Task: estimate the HSE06 result for Sc_Hf defect near the interface between amorphous HfO<sub>2</sub> and the amorphous SiO<sub>2</sub> beneath it (d = 0.0 Å from interface 2 into a-HfO<sub>2</sub>, local coordination 7 × O) (remark: one site in one model; shallow levels aren't counted; a charge that is stable in HSE06 wasn't tried in r2SCAN).
Answer: lowest-formation-energy charge state with the Fermi level at the valence band edge of amorphous HfO<sub>2</sub> 1 e and q at E<sub>F</sub> = E<sub>CBM</sub> of amorphous HfO<sub>2</sub> -1 e